Computed values

LAK gives Cu₂Pt₃Ba [P6/mmm] a volume per atom of 19.0 Å3/atom.
r2SCAN+SOC gives RuCuZn2 [P4/mmm] a volume per atom of 12.9 Å3/atom.